Simulation summary

Ag8Ga (I4/mmm) by PBEsol => bulk modulus K 117 GPa
ZnHgCdSe₃ (Cm) by Stillinger-Weber (force field) => bulk modulus K 56 GPa